First-principles data

- HfSnGe2O8 [Cm]: HSE03 (remark: doubtful) hole mass (harmonic mean over directions) 5.893 m_e
- monoclinic SnAu2S3 [Cc, no. 9]: vdW-DF3-opt1 (remark: doubtful: the gap is so narrow that the bands may be inverted) hole mass (harmonic mean over directions) 1.363 m_e
- Al4P3As [R3m]: rMGGAC hole mass (harmonic mean over directions) 0.416 m_e
- hexagonal GaSr3PO3 [P6_3/mmc, no. 194]: r2SCAN (remark: doubtful) hole mass (harmonic mean over directions) 1.094 m_e
- rhombohedral BiZn2SbO6 [R-3, no. 148]: PBEsol hole mass (harmonic mean over directions) 1.297 m_e, shear modulus (Hill average) 52.70 GPa, Young's modulus (Hill average) 140.4 GPa, elastic constant C11 251.4 GPa, elastic constant C12 119.6 GPa
- Ca2In4S7O [R3m]: r2SCAN (remark: doubtful) hole mass (harmonic mean over directions) 0.904 m_e
- triclinic PtSe6Br2 [P-1, no. 2]: SG4 hole mass (harmonic mean over directions) 0.857 m_e
- MgCdHg2S4 [I-42m]: PBEsol hole mass (harmonic mean over directions) 0.245 m_e, shear modulus (Hill average) 16.52 GPa, Young's modulus (Hill average) 45.38 GPa, elastic constant C11 72.64 GPa, elastic constant C12 54.44 GPa
- triclinic ordered Cd0.25Hg0.25Zn0.5Se0.75Te0.25 [P1, no. 1]: LDA (remark: doubtful: the gap is so narrow that the bands may be inverted) hole mass (harmonic mean over directions) 0.077 m_e
- Hg2Cd2Se2TeS [P1]: r²SCAN+D3(BJ) hole mass (harmonic mean over directions) 0.098 m_e
- monoclinic ordered Cd0.2Mg0.4Zn0.4S0.2Te0.8 [Cm, no. 8]: HSE12 hole mass (harmonic mean over directions) 0.478 m_e, energy of mixing from CdZn4STe4 and CdMg4STe4 in the Imm2 structure 7.868 meV/atom
- tetragonal Na2SeI4 [I4/mmm, no. 139]: AK13 hole mass (harmonic mean over directions) 2.241 m_e
- tetragonal Cu2LiPSe4 [I-42m, no. 121]: r²SCAN+D4+SOC hole mass (harmonic mean over directions) 0.396 m_e
- AgBTe2 [I-42d]: OFR2 hole mass (harmonic mean over directions) 0.226 m_e
- orthorhombic Cd2PbS2Se [Cmc2_1, no. 36]: r2SCAN hole mass (harmonic mean over directions) 1.183 m_e
- rhombohedral CsPS2 [R-3m, no. 166]: vdW-DF-C09 hole mass (harmonic mean over directions) 0.432 m_e
- K4Sr4AsPBi2 [I4mm]: HSEsol (remark: doubtful) hole mass (harmonic mean over directions) 2.308 m_e
- LuZn2SbSO5 [P1]: HLE17 (remark: doubtful) hole mass (harmonic mean over directions) 1.347 m_e
- Ba5Au2O8 [I4/mmm]: SG4 hole mass (harmonic mean over directions) 1.730 m_e
- cubic ZnRuK2C6N6 [Fm-3m, no. 225]: TASK hole mass (harmonic mean over directions) 2.025 m_e
- cubic AlAuTi [F-43m, no. 216]: r2SCAN hole mass (harmonic mean over directions) 1.630 m_e
- ZrW2O8 [P-3m1]: MS-B86bl hole mass (harmonic mean over directions) 4.266 m_e
- monoclinic Cu2MgSiS2Se2 [C2, no. 5]: r²SCAN+D3(BJ) hole mass (harmonic mean over directions) 0.606 m_e
- SrCaSn2Te3S [Pm]: vdW-DF2 hole mass (harmonic mean over directions) 0.429 m_e, energy of mixing from SrCaSn2Te4 and SrCaSn2S4 in the P2/m structure 22.34 meV/atom